With PW6B95-D3(BJ)//ωB97X-D3(BJ), we obtain for the pre-reaction minimum on the gas-phase V(N(CH<sub>3</sub>)<sub>2</sub>)4 + H → V(CH<sub>3</sub>NCH<sub>2</sub>)(N(CH<sub>3</sub>)<sub>2</sub>)3 + H<sub>2</sub> abstraction pathway (triplet) (remark: not checked against measurements) a ΔH(298 K) relative to separated reactants of -1.7 kJ mol⁻¹. Calculations on the reactant complex (RC) of the protolysis Rh(NH<sub>2</sub>)<sub>2</sub>Cl(g) + NH<sub>3</sub>(g) → Rh(NH<sub>2</sub>)<sub>3</sub>(g) + HCl(g) (singlet) with PW6B95-D3(BJ)//ωB97X-D3(BJ) (remark: not checked against measurements) yield a ΔH(298 K) relative to separated reactants of -59.5 kJ mol⁻¹. Calculations on the reactant adduct in the vapor-phase ligand-exchange step MoI<sub>4</sub> + BCl<sub>3</sub> → MoClI<sub>3</sub> + BCl<sub>2</sub>I (triplet) with ωB97M-V//ωB97X-D3(BJ) (remark: not checked against measurements) yield a ΔH(298 K) relative to separated reactants of -12.3 kJ mol⁻¹. Calculations on the association complex formed by InF3 and SiCl4 in the gas phase before they exchange ligands to yield InClF2 and SiCl3F (total electron spin 0) with PBE0-D3(BJ)//ωB97X-D3(BJ) (remark: not checked against measurements) yield a ΔH(298 K) relative to separated reactants of -35.5 kJ mol⁻¹. Calculations on the pre-reactive complex in the gas-phase insertion reaction of TaF<sub>5</sub> with SiHCl to give Ta(SiHClF)F<sub>4</sub> (singlet) with ωB97M-V//ωB97X-D3(BJ) (remark: not checked against measurements) yield a ΔH(298 K) relative to separated reactants of -86.0 kJ mol⁻¹. With PW6B95-D3(BJ)//ωB97X-D3(BJ), we obtain for the exit-channel complex of the gas-phase MoBr<sub>4</sub> + Al(CH<sub>3</sub>)<sub>3</sub> → Mo(CH<sub>3</sub>)Br<sub>3</sub> + Al(CH<sub>3</sub>)<sub>2</sub>Br ligand exchange (triplet) (remark: not checked against measurements) a ΔH(298 K) relative to separated reactants of -128.4 kJ mol⁻¹. Calculations on the reactant adduct of the vapor-phase abstraction step Zn(C<sub>2</sub>H<sub>5</sub>)<sub>2</sub> + Cl → Zn(CH<sub>3</sub>CH)(C<sub>2</sub>H<sub>5</sub>) + HCl (doublet) with ωB97M-V//ωB97X-D3(BJ) (remark: not checked against measurements) yield a ΔH(298 K) relative to separated reactants of -206.1 kJ mol⁻¹. With r2SCAN-D4//ωB97X-D3(BJ), we obtain for the reactant adduct in the vapor-phase ligand-exchange step Ta(CH<sub>3</sub>)<sub>2</sub>Cl<sub>3</sub> + Al(CH<sub>3</sub>)<sub>3</sub> → Ta(CH<sub>3</sub>)<sub>3</sub>Cl<sub>2</sub> + Al(CH<sub>3</sub>)<sub>2</sub>Cl (singlet) (remark: not checked against measurements) a ΔH(298 K) relative to separated reactants of -28.9 kJ mol⁻¹. With PW6B95-D3(BJ)//ωB97X-D3(BJ), we obtain for an intermediate of the gas-phase oxidative addition Ru(cod)(CO)2 + HCl → RuH(cod)Cl(CO)2 (singlet, with both the old and the new bonds; cod: 1,5-cyclooctadiene) (remark: not checked against measurements) a ΔH(298 K) relative to separated reactants of -22.6 kJ mol⁻¹. With ωB97M-V//ωB97X-D3(BJ), we obtain for the reactant complex of the gas-phase abstraction Rh(EtCp)(chd) + F → Rh(cyclo[CH2CHCHCHCHCH])(EtCp) + HF (doublet; chd: 1,3-cyclohexadiene) (remark: not checked against measurements) a ΔH(298 K) relative to separated reactants of -246.0 kJ mol⁻¹. Calculations on an intermediate of the gas-phase ligand exchange Ru(acac)3 + BH3 → RuH(acac)2 + BH2OC(CH3)(CHC(CH3)(O)) (doublet, with both the old and the new bonds; acac: acetylacetonate) with r2SCAN-D4//ωB97X-D3(BJ) (remark: not checked against measurements) yield a ΔH(298 K) relative to separated reactants of -76.1 kJ mol⁻¹. With ωB97M-V//ωB97X-D3(BJ), we obtain for an intermediate of the gas-phase oxidative addition Ir(hfac)(CO) + CH4 → IrH(hfac)(CH3)(CO) (singlet, with both the old and the new bonds; hfac: hexafluoroacetylacetonate) (remark: not checked against measurements) a ΔH(298 K) relative to separated reactants of -92.3 kJ mol⁻¹. Calculations on the initial complex formed between PtCl2(CO) and SiHCl3 in the gas phase before the oxidative-addition step that yields PtH(SiCl3)Cl2(CO) (total electron spin 0) with PBE0-D3(BJ)//ωB97X-D3(BJ) (remark: not checked against measurements) yield a ΔH(298 K) relative to separated reactants of -71.7 kJ mol⁻¹. Calculations on the reactant complex of the gas-phase oxidative addition WCp2 + HF → WHCp2F (triplet) with ωB97M-V//ωB97X-D3(BJ) (remark: not checked against measurements; strong spin-orbit coupling is left out) yield a ΔH(298 K) relative to separated reactants of -31.9 kJ mol⁻¹. Calculations on the reactant complex of the gas-phase protolysis Al(CH3)2F + HF → Al(CH3)F2 + CH4 (singlet) with ωB97M-V//ωB97X-D3(BJ) (remark: not checked against measurements) yield a ΔH(298 K) relative to separated reactants of -48.3 kJ mol⁻¹. With r2SCAN-D4//ωB97X-D3(BJ), we obtain for the reactant complex of the gas-phase ligand exchange Ru(CH3)Cp(CO)2 + AlCl3 → RuCpCl(CO)2 + Al(CH3)Cl2 (singlet) (remark: not checked against measurements) a ΔH(298 K) relative to separated reactants of -72.7 kJ mol⁻¹. With PBE0-D3(BJ)//ωB97X-D3(BJ), we obtain for the reactant complex of the gas-phase ligand exchange PtH2(CH3)Cp + BH3 → PtH3Cp + BH2CH3 (singlet) (remark: not checked against measurements) a ΔH(298 K) relative to separated reactants of -51.4 kJ mol⁻¹. With PW6B95-D3(BJ)//ωB97X-D3(BJ), we obtain for the reactant complex of the gas-phase ligand exchange Co(tmeda)Cl2 + Zn(C2H5)2 → Co(tmeda)(C2H5)Cl + Zn(C2H5)Cl (quartet; tmeda: tetramethylethylenediamine) (remark: not checked against measurements) a ΔH(298 K) relative to separated reactants of -50.4 kJ mol⁻¹. Calculations on an intermediate in the gas-phase formation of Ta(CH<sub>3</sub>)<sub>3</sub>Cl<sub>2</sub> and Al(CH<sub>3</sub>)<sub>2</sub>Cl from Ta(CH<sub>3</sub>)<sub>2</sub>Cl<sub>3</sub> and Al(CH<sub>3</sub>)<sub>3</sub> via ligand exchange (singlet, with both the old and the new bonds) with ωB97M-V//ωB97X-D3(BJ) (remark: not checked against measurements) yield a ΔH(298 K) relative to separated reactants of -39.4 kJ mol⁻¹. With PW6B95-D3(BJ)//ωB97X-D3(BJ), we obtain for the reactant complex of the gas-phase abstraction Ru(CH2CHCHCH2)(PhEt) + O → Ru(cyclo[C(CH2CH2)CHCHCHCHCH])(CH2CHCHCH2) + OH (triplet; PhEt: ethylbenzene) (remark: not checked against measurements) a ΔH(298 K) relative to separated reactants of -206.2 kJ mol⁻¹. With ωB97M-V//ωB97X-D3(BJ), we obtain for the reactant complex (RC) of the protolysis NbH<sub>3</sub>F<sub>2</sub>(g) + H<sub>2</sub>(g) → NbH<sub>4</sub>F(g) + HF(g) (singlet) (remark: not checked against measurements) a ΔH(298 K) relative to separated reactants of -4.0 kJ mol⁻¹. With PW6B95-D3(BJ)//ωB97X-D3(BJ), we obtain for the post-reaction complex of the abstraction TaCl<sub>5</sub> + GeH<sub>3</sub> → TaCl<sub>4</sub> + GeH<sub>3</sub>Cl in the gas phase (doublet) (remark: not checked against measurements; strong spin-orbit coupling is left out) a ΔH(298 K) relative to separated reactants of -84.8 kJ mol⁻¹. Calculations on the reactant complex of the gas-phase protolysis Al(CH3CH(CH3)O)(CH3)2 + CH3OH → Al(CH3O)(CH3)2 + CH3CH(CH3)OH (singlet) with PW6B95-D3(BJ)//ωB97X-D3(BJ) (remark: not checked against measurements) yield a ΔH(298 K) relative to separated reactants of -80.4 kJ mol⁻¹. With PBE0-D3(BJ)//ωB97X-D3(BJ), we obtain for the product complex of the gas-phase reaction Hf(N(CH3)2)3Cp + SiH(NH2)3 → HfH(N(CH3)2)3 + Si(NH2)3(cyclo[CHCHCHCHCH]) (singlet; second reactant: a molecular model of a hydride on nitride; surface modeled: silicon nitride) (remark: not checked against measurements) a ΔH(298 K) relative to separated reactants of 63.2 kJ mol⁻¹. With PBE0-D3(BJ)//ωB97X-D3(BJ), we obtain for an intermediate in the gas-phase formation of RhBr(CO)<sub>2</sub> and BBr<sub>2</sub>Cl from RhCl(CO)<sub>2</sub> and BBr<sub>3</sub> via ligand exchange (singlet, with both the old and the new bonds) (remark: not checked against measurements) a ΔH(298 K) relative to separated reactants of -122.6 kJ mol⁻¹. With ωB97M-V//ωB97X-D3(BJ), we obtain for the reactant complex of the gas-phase protolysis RuCl4 + HCOOH → Ru(HCOO)Cl3 + HCl (singlet) (remark: not checked against measurements; a ground state's spin is unsure) a ΔH(298 K) relative to separated reactants of -55.7 kJ mol⁻¹. Calculations on the reactant complex of the gas-phase abstraction W((CH3)3CN)2(N(CH3)2)2 + OH → W((CH3)3CN)2(CH3NCH2)(N(CH3)2) + H2O (doublet) with r2SCAN-D4//ωB97X-D3(BJ) (remark: not checked against measurements) yield a ΔH(298 K) relative to separated reactants of -181.1 kJ mol⁻¹. Calculations on the exit-channel complex of the gas-phase SiHCl<sub>3</sub> + In(CH<sub>3</sub>)<sub>3</sub> → SiHCl<sub>2</sub>CH<sub>3</sub> + In(CH<sub>3</sub>)<sub>2</sub>Cl ligand exchange (singlet) with ωB97M-V//ωB97X-D3(BJ) (remark: not checked against measurements) yield a ΔH(298 K) relative to separated reactants of -118.0 kJ mol⁻¹. Calculations on the pre-reactive complex of the gas-phase protonolysis reaction NiCl<sub>2</sub> + HN(CH<sub>3</sub>)<sub>2</sub> -> Ni(N(CH<sub>3</sub>)<sub>2</sub>)Cl + HCl (triplet) with ωB97M-V//ωB97X-D3(BJ) (remark: not checked against measurements) yield a ΔH(298 K) relative to separated reactants of -144.0 kJ mol⁻¹. Calculations on the product complex of the gas-phase abstraction TiF4 + GeH3 → TiF3 + GeH3F (doublet) with PW6B95-D3(BJ)//ωB97X-D3(BJ) (remark: not checked against measurements) yield a ΔH(298 K) relative to separated reactants of -60.1 kJ mol⁻¹. With ωB97M-V//ωB97X-D3(BJ), we obtain for an intermediate of the gas-phase ligand exchange Rh(acac)(cod) + AlCl3 → Rh(cod)Cl + Al(acac)Cl2 (singlet, with both the old and the new bonds; acac: acetylacetonate, cod: 1,5-cyclooctadiene) (remark: not checked against measurements) a ΔH(298 K) relative to separated reactants of -160.0 kJ mol⁻¹. With ωB97M-V//ωB97X-D3(BJ), we obtain for an intermediate of the gas-phase ligand exchange Ir(hfac)(CO)2 + Si2H6 → IrH(CO)2 + CF3C(O)CHC(CF3)OSiH2SiH3 (singlet, whose only reacting bonds are the old Ir-O and the new Ir-H; hfac: hexafluoroacetylacetonate) (remark: not checked against measurements) a ΔH(298 K) relative to separated reactants of -54.1 kJ mol⁻¹.